Calculated properties

W5Mo (space group Cmmm), (010) surface, 8.9 Å film | EAM (force field) | surface energy: 2.50 J/m²
monoclinic CoPtGeSi(0 0 1) surface (space group P2₁), 5.5 Å thin film | DFT-PBEsol | mean distance to the nearest neighbour: 2.368 Å | distance between the film's outermost nuclei: 3.486 Å | shortest distance between two atoms: 2.363 Å
VWN2 (space group Imm2), (100) surface, 8.4 Å film | DFT-PBEsol | surface energy: 2.92 J/m²
half-Heusler LiInSn(1 1 0) surface, 11.8 Å thin film | DFT-PBEsol (remark: doubtful) | density of states within about 0.2 eV of the Fermi level: 0.114 states/eV per atom
orthorhombic ordered Mg₀.₅Cd₀.₅ZnGeO₄ (space group Imm2) | DFT-PBEsol (remark: doubtful) | hole mass (harmonic mean over directions): 2.729 m_e
Zr₃Cl₂F₄, free-standing 2D crystal | DFT-PBEsol | ionization potential: 4.18 eV
monoclinic ordered In₀.₅Al₀.₅N (space group Cm) | DFT-PBE | density: 5.375 g/cm³ | mean distance to the nearest neighbour: 1.969 Å | lattice constant a: 12.41 Å | lattice constant b: 3.325 Å | lattice constant c: 7.885 Å | β of the conventional cell: 104.8 °
MgTe, thin film exposing the (001) face, thickness of about 12 Å, with substitution of the outermost Te by S | r2SCAN+SOC | electron affinity: 3.15 eV
tetragonal Ti₂CN(1 1 0) surface (space group P4/mmm), 4.2 Å thin film | DFT-PBEsol | surface energy: 1.82 J/m²
rhombohedral ordered Cs₀.₅K₀.₅GeI₃ (space group R3m) | DFT (LDA) | formation energy: -1.12 eV per atom
ordered In₀.₅Al₀.₁₂₅Ga₀.₃₇₅Se₀.₅Te₀.₅, free-standing 2D crystal | PW91 (remark: doubtful) | ionization potential: 5.08 eV
C40 NbSi2 (space group P6222), (0001) surface, 8.8 Å film | PET-MAD-S 1.6 (machine-learned potential) | surface energy: 2.25 J/m²
monoclinic FePdSi₂(0 0 1) surface (space group P2₁), 14.0 Å thin film | optB86b-vdW (remark: doubtful) | work function: 4.81 eV
HfRu, thin film exposing the (110) face, slab thickness of about 9 Å | PBE+SOC | density of states within about 0.2 eV of the Fermi level: 0.594 states/eV per atom
orthorhombic ordered AuBr₀.₇₅Cl₀.₂₅ (space group Imm2) | PBE+D3(BJ) | mean distance from Br to its 2 nearest neighbours: 2.431 Å
InGa3Al2As6 (space group Pm) | r2SCAN+D3(BJ) | hole mass (harmonic mean over directions): 0.163 m_e